DFT results

HSE06-D3(BJ) on r2SCAN+rVV10 geometries predicts that antiparallel-stacked bilayer CdBr2 (AbC CbA) (sites lettered from the bottom, anions in capitals) (remark: not checked against measurements; sensitive to the layer spacing, which this method didn't relax) has a relative stacking energy (AbC AcB set to zero) of 80.81 meV per unit cell.
DFT-r2SCAN predicts that an O atom (bonded to 3 Ga at 1.83 to 1.90 Å) in amorphous GaZnO_x (Ga/Zn = 1/1) (defect-free, quenched sample 6) (remark: such values missed their lab check; a learned potential made the glass) has a ¹⁷O quadrupole coupling constant (C_Q) of 5.59 MHz and a quadrupole asymmetry parameter η of 0.57.